First-principles data

CuTe2Br in P21/c, (010) surface, 9.6 Å film by BLYP+D3(BJ) => CBM depth below vacuum 4.93 eV
InAlPAs(11-20) in P3m1, 6.1 Å thick film by HSE06 => CBM depth below vacuum 4.17 eV